* tetragonal Zr3Au2 (P4/mmm): r2SCAN unscreened Drude plasma frequency ħω_p 4.07 eV, smallest eigenvalue of the unscreened plasma frequency tensor 3.21 eV, lowest-energy plasmon 13.31 eV, quasi-static Q_LSPR (−ε_1/ε_2) at 633 nm 0.42, solar absorptance at zero transmittance 36 %, visible light transmittance of a 10 nm film 29 %